{"compound": "c-BN", "system": "O_N–V_B pair, charge state -1, total spin 1/2, point group approx. Cs", "method": "DD-PBE0 on HSE06 geometries", "total boron spin population [electrons]": -0.01, "total nitrogen spin population [electrons]": 1.01, "total oxygen spin population [electrons]": 0.00}